DFT-PBE predicts that a (11-20)-oriented surface of VMoN2 in P-6m2, No. 187 (7.1 Å thin film) has a density of electronic states g(E) within roughly 0.2 eV on either side of the Fermi level of 0.579 states/eV per atom.